We ran r2SCAN on SrNi3Si2 in P6/mmm and found that its DOS near E_F (about ±0.2 eV) is 0.637 states/eV per atom, its intraband plasma frequency ω_p (isotropic average) is 5.114 eV, its basal-plane Drude plasma energy ħω_p is 4.085 eV, its Drude plasma energy ħω_p along the c axis is 6.714 eV, its (ρλ)_avg over directions is 10.05 10⁻¹⁶ Ω m² and its bulk resistivity × MFP, basal plane is 12.42 10⁻¹⁶ Ω m².